TlLaSnCl6 [P3] by r2SCAN+rVV10 => magnetic moment 0.00 μB per atom